Hf3Te2 [I4/mmm], wavelength: 633, thickness: 10
functional: r²SCAN+D4, for the best-conducting or the mean polarisation
lowest plasmon energy ħω_p (highest-conductivity or averaged polarization): 18.22 eV

hexagonal In₂NbMoS₄ [No. 187], wavelength: 633, thickness: 10
functional: r²SCAN, for the best-conducting or the mean polarisation
lowest plasmon energy ħω_p (highest-conductivity or averaged polarization): 1.85 eV